| Compound | Symmetry | System | Method | Remark | Result |
|---|---|---|---|---|---|
| ilmenite-type zinc metagermanate | - | substitutional cobalt impurity at the zinc site, 1 out of 8 | PBEsol | - | theoretical gap between filled and empty levels 0.494 eV |
| Mg<sub>6</sub>SiO<sub>8</sub> | Fm-3m | substitutional gold impurity at the magnesium site, 1 out of 12 | PBEsol+D3 | - | theoretical gap between filled and empty levels 0.000 eV |
| Mn3Al9Si | P63/mmc | Zn substituting for Al (13-fold site), 1 in 18 | HSE06 | doubtful: the moment doesn't fit the electron count, so bands are partly filled on this k-mesh | theoretical gap between filled and empty levels 0.000 eV; net spin moment of the cell 12.25 μB; largest spin moment on one atom 2.879 μB |
| ordered GaSe<sub>0.625</sub>S<sub>0.375</sub> | P3m1 | substitutional zinc impurity at the gallium site (site 2 of 8), 1 out of 24 | rVV10 | - | theoretical gap between filled and empty levels 0.000 eV |
| stannite Cu<sub>2</sub>CdGeTe<sub>4</sub> | - | - | r²SCAN+SOC | - | theoretical gap between filled and empty levels 0.000 eV |
| Hg<sub>3</sub>ZnSeTe<sub>3</sub> | R3m | substitutional phosphorus impurity at the tellurium site (next to 4 Hg), 1 out of 12 | HSE06 | - | theoretical gap between filled and empty levels 0.000 eV |
| orthorhombic AgCNS | - | substitutional titanium impurity at the silver site, 1 out of 8 | HSE06 | - | theoretical gap between filled and empty levels 1.546 eV; net spin moment of the cell 1 μB; largest spin moment on one atom 1.115 μB |
| SbSe | C2/m | - | HSEsol | - | theoretical gap between filled and empty levels 0.000 eV |
| two-layer pseudowollastonite (calcium metasilicate) | - | substitutional copper impurity at the calcium site (site 2 of 2), 1 out of 6 | DD-r²SCANH | - | theoretical gap between filled and empty levels 7.338 eV; net spin moment of the cell 1 μB; largest spin moment on one atom 0.857 μB |
| chalcopyrite copper gallium telluride | - | substitutional chromium impurity at the gallium site, 1 out of 10 | PBEsol | - | theoretical gap between filled and empty levels 0.000 eV |
| Ga5Al3P8 | Pm | neutral P vacancy (site 3 of 8), 32-atom cell | LDA | - | theoretical gap between filled and empty levels 0.000 eV |
| Li3ScB2O6 | P21/c | Zn substituting for B, 1 in 8 | DD-RSH-CAM | - | theoretical gap between filled and empty levels 4.532 eV; net spin moment of the cell 1 μB; largest spin moment on one atom 0.698 μB |
| ZrPtS<sub>3</sub>Se | P3m1 | - | rev-vdW-DF2 | - | theoretical gap between filled and empty levels 0.192 eV |
| MgHg<sub>5</sub>SeTe<sub>5</sub> | Cm | substitutional thallium impurity at the mercury site (site 4 of 5), with 20% thallium | r²SCAN | - | theoretical gap between filled and empty levels 0.000 eV |
| triclinic B4 Cu1 Li6 O10 | P1, No. 1 | - | HSE06 | - | theoretical gap between filled and empty levels 4.234 eV; largest spin moment on one atom 0.748 μB |
| Hf<sub>3</sub>ZrS<sub>5</sub>Te<sub>3</sub> | Pm | substitutional bismuth impurity at the tellurium site (next to 2 Hf and 1 Zr), 1 out of 6 | r²SCAN+D3(BJ) | - | theoretical gap between filled and empty levels 0.000 eV |
| In2GaAl3Sb6 | Pm | neutral Sb vacancy (site 5 of 6), 24-atom cell | HLE17 | - | theoretical gap between filled and empty levels 0.000 eV |
| Hg2Zn2Se3Te | P-4m2 | - | N12 | - | theoretical gap between filled and empty levels 0.000 eV |
| Hg<sub>3</sub>Zn<sub>3</sub>Se<sub>2</sub>Te<sub>4</sub> | Cm | neutral selenium on the tellurium site (next to 3 Hg and 1 Zn), 36-atom host supercell | r²SCAN | - | theoretical gap between filled and empty levels 0.197 eV |
| Sc<sub>2</sub>InN<sub>3</sub> | P4/mmm | neutral nitrogen vacancy (next to 4 In and 2 Sc), 48-atom host supercell | EV93 | - | theoretical gap between filled and empty levels 0.000 eV |
| RbNa<sub>2</sub>AcI<sub>6</sub> | R3 | substitutional titanium impurity at the actinium site, 1 out of 4 | HSEsol | - | theoretical gap between filled and empty levels 2.468 eV; net spin moment of the cell 1 μB; largest spin moment on one atom 0.930 μB |
| Li2CrF6 | P42/mnm | - | M05 | - | theoretical gap between filled and empty levels 2.889 eV; largest spin moment on one atom 2.043 μB |
| SnGe<sub>12</sub>Si | R3m | neutral germanium vacancy (site 7 of 12), 42-atom host supercell | PBEsol | doubtful: it relaxed to a cell whose proportions differ from the given one's by over 8% | theoretical gap between filled and empty levels 0.000 eV |
| AgCd2GaS2Se2 | Cm | Bi substituting for Se (next to 3 Cd and 1 Ga), 1 in 8 | HSE06 | doubtful: the moment doesn't fit the electron count, so bands are partly filled on this k-mesh | theoretical gap between filled and empty levels 0.000 eV; net spin moment of the cell 0.500 μB; largest spin moment on one atom 0.170 μB |